DFT results

compound & space group & theory & color coordinate L* & colour parameter a* & CIELAB b* & metric chroma C*ab \\
\hline
hexagonal Hf4AuSiC2 & P-6m2 & r2SCAN & 74 & -5 & 0.00 & 5 \\
monoclinic Pt3CuZn & C2/c & r2SCAN & 83 & 0.00 & 3 & 3 \\
orthorhombic Mg2Pd5Cu & Pbam & r2SCAN & 80 & 2 & 1 & 2 \\
tetragonal SrPd4P2 & P42/mnm & r2SCAN & 76 & 1 & 4 & 4 \\
hexagonal RuZn2Si & P63/mmc & r2SCAN & 73 & -3 & 1 & 3 \\
TiPt3Zn2 & P-3m1 & r2SCAN & 75 & 5 & 7 & 8 \\
tetragonal Sc5ZrPt4 & P4/mmm & r2SCAN & 80 & 1 & 21 & 21 \\
rhombohedral Sc4PtZnGa2 & R-3m & r2SCAN & 74 & 1 & 1 & 2 \\